{"formula": "GaSb", "sg": "P4_2/mnm, tetragonal", "case": "neutral vacancy on the Sb sublattice (V_Sb), 32-atom cell, Ga-rich", "xc": "PET-OMAD-S (machine-learned potential)", "defect formation energy [eV]": 2.4}
{"formula": "WVS3Se", "sg": "P3m1, trigonal", "case": "neutral vacancy on the vanadium sublattice (v_V) (next to 3 S and 3 Se), 36-atom cell, from the pure elements", "xc": "HSE06+D3(BJ)", "remark": "doubtful: it includes the strain energy of another functional's geometry", "defect formation energy [eV]": 5.3}
{"formula": "Ca2Pb", "sg": "Pnma", "case": "neutral Cu interstitial, 24-atom cell, Pb-rich", "xc": "PET-OMat-S (machine-learned potential)", "defect formation energy [eV]": 0.9}
{"formula": "Si2CGe", "sg": "Cm, monoclinic", "case": "neutral Ge antisite on the Si site (Ge_Si) (site 8 of 8), 48-atom cell, from the pure elements", "xc": "BEEF-vdW", "remark": "doubtful: it includes the strain energy of another functional's geometry", "defect formation energy [eV]": 0.3}
{"formula": "ordered In0.5Ga0.5N", "sg": "R3m, rhombohedral", "case": "neutral In antisite on the Ga site (In_Ga), 28-atom cell, from the pure elements", "xc": "PET-OMAD-S+D3(BJ) (machine-learned potential)", "defect formation energy [eV]": 0.9}
{"formula": "Zr4InN3", "sg": "P63/mmc", "case": "neutral Zr vacancy (3-fold site), 48-atom cell, from the pure elements", "xc": "DFT-PBEsol", "defect formation energy [eV]": 3.5}
{"formula": "Nb6PtGe", "sg": "Pm-3", "case": "neutral Ge vacancy, 32-atom cell, from the pure elements", "xc": "MACE-MPA-0 (machine-learned potential)", "defect formation energy [eV]": 3.8}
{"formula": "FeCo4Ga3", "sg": "R-3m, rhombohedral", "case": "neutral vacancy on the Ga sublattice (V_Ga) (8-fold site), 32-atom cell, from the pure elements", "xc": "DFT-PBEsol", "defect formation energy [eV]": 2.4}
{"formula": "V6MnIn", "sg": "Pm-3, cubic", "case": "neutral vacancy on the vanadium sublattice (v_V), 32-atom cell, from the pure elements", "xc": "PET-OMat-S (machine-learned potential)", "defect formation energy [eV]": 2.3}
{"formula": "Hf5MoN6", "sg": "P-6m2, hexagonal", "case": "neutral vacancy on the N sublattice (V_N) (site 2 of 3), 48-atom cell, from the pure elements", "xc": "DFT-PBEsol", "defect formation energy [eV]": 3.6}
{"formula": "NbW5Mo2", "sg": "C2/m", "case": "neutral Nb-on-W antisite (next to 2 Nb and 6 W), 24-atom cell, from the pure elements", "xc": "PET-OMat-S (machine-learned potential)", "defect formation energy [eV]": -0.1}
{"formula": "ScZrTaO6", "sg": "P4_2nm, tetragonal", "case": "neutral vacancy on the Ta sublattice (V_Ta), 36-atom cell, from the pure elements", "xc": "r²SCAN+rVV10", "remark": "doubtful: it includes the strain energy of another functional's geometry", "defect formation energy [eV]": 19.0}
{"formula": "Ca5Mg4Y", "sg": "P4/mmm, tetragonal", "case": "neutral vacancy on the Ca sublattice (V_Ca) (site 3 of 3), 40-atom cell, from the pure elements", "xc": "DFT-HSE06", "remark": "doubtful: it includes the strain energy of another functional's geometry", "defect formation energy [eV]": 1.4}
{"formula": "ordered GaP0.25As0.5Sb0.25", "sg": "Amm2, orthorhombic", "case": "neutral vacancy on the Ga sublattice (V_Ga) (next to 2 As and 2 Sb), 32-atom cell, from the pure elements", "xc": "DFT (LDA)", "remark": "doubtful: it includes the strain energy of another functional's geometry", "defect formation energy [eV]": 1.8}
{"formula": "Zr4Au3In", "sg": "P4/mmm, tetragonal", "case": "neutral Au self-interstitial (Au_i), 32-atom cell, from the pure elements", "xc": "DFT-PBEsol", "defect formation energy [eV]": 2.1}
{"formula": "YTaCo4B4", "sg": "P4/mmm, tetragonal", "case": "neutral vacancy on the B sublattice (V_B) (5-fold site), 40-atom cell, from the pure elements", "xc": "DFT-r2SCAN", "defect formation energy [eV]": 3.3}